Simulation summary

crystal & symmetry & theory & calculated E$_{g}$^dir − E$_{g}$ (DD-RSH-CAM) [eV] \\
\hline
cubic calcium tin oxide (Ca$_{6}$SnO$_{8}$) & Fm-3m & DD-RSH-CAM with spin-orbit coupling & 0.11 \\